Computed values

4H-SiC (P63mc), S on C's site next to interstitial F, in its lowest form at each charge by HSE06 (remark: not checked against measurements) -> lowest principal value of the force dipole tensor at defect charge q = 0 (positive when it dilates the crystal) 24.9 eV, intermediate eigenvalue of the elastic dipole tensor in charge state 0 (positive for lattice expansion) 25.4 eV, largest eigenvalue of the defect force-dipole tensor at charge 0 (positive when the defect expands the lattice) 25.9 eV